First-principles data

Within HSE06 hybrid DFT, MgTiN2 [R-3m] is found to have a lattice constant a of 2.998 Å, a lattice constant c of 14.90 Å, a density of 4.304 g/cm³, a mean distance to the nearest neighbour of 2.100 Å, a shortest distance from N to its first shell of neighbours of 2.068 Å and a longest distance from N to its first shell of neighbours of 2.195 Å.

SrAl2P2 [P6_3/mmc] was studied in PET-OMAD-S (machine-learned potential), where its lowest optical phonon at the zone centre (negative if imaginary) equals 56.20 cm⁻¹.

ordered AuAlS0.5Se1.5 [C2] was studied in r2SCAN meta-GGA, where its static dielectric constant equals 9.7.

ordered Ba0.5Sr0.5Zn2InGa [Amm2] (on the lattice of BaSrMg4In2Ga2) was studied in r2SCAN+rVV10+SOC, where its density of states within about 0.2 eV of the Fermi level equals 0.312 states/eV per atom.

corundum vanadium(III) oxide (+2% biaxial strain in the (11-20) plane, other dimensions held) was studied in DFT (PBEsol), where its calculated band gap equals 0.00 eV. In experiments on unstrained V2O3 (monoclinic, C2/c), the optical gap is 0.66 eV (low-temperature insulating phase).

ZnSc4Zr [P4/mmm] was studied in MACE-MPA-0 (machine-learned potential), where its shear modulus (Hill average) equals 32.88 GPa, its Young's modulus (Hill average) equals 81.84 GPa, its elastic constant C11 equals 102.8 GPa, its elastic constant C12 equals 11.76 GPa, its elastic constant C13 equals 44.61 GPa and its elastic constant C33 equals 73.12 GPa.

Ca6S5Te [C2/m] was studied in PET-OMAD-S (machine-learned potential), where its lowest optical phonon at the zone centre (negative if imaginary) equals 97.53 cm⁻¹.

Within HISS, Sr4GeTeI2 [P2/m] (+1.5% uniaxial strain along [100]) is found to have a calculated smallest direct gap of 0.772 eV, an energy relative to the unstrained cell of 1.060 meV/atom and a uniaxial stress, positive in tension of 0.579 GPa.